| Formula | Theory | Remark | Binding energy to the trapping centre [eV] | log10(D_app [m²/s]) | log₁₀ of the apparent Sieverts' constant KS in mol/(m³·√Pa) | log₁₀ of the gas permeability in mol/(m·s·Pa^(1/2)) |
|---|---|---|---|---|---|---|
| hydrogen at 145 °C in rhodium with 10 ppm added copper | Our DFT code (LDA) | - | 0.0765 | -13.04 | 0.142 | -12.90 |
| H in the Rh matrix with 100 ppm Pd solute at +1.5 GPa and a temperature of 180 °C | VASP (PBEsol) | positive pressure is hydrostatic tension | 0.0373 | -12.33 | -1.06 | -13.38 |